DFT results

1. C interstitial transport along the (101) twin in C54-structured TiSi$_{2}$, a < b < c: GGA-PBEsol (remark: not checked against measurements) segregation energy relative to the same defect in bulk TiSi$_{2}$ (negative = favourable) -0.96 eV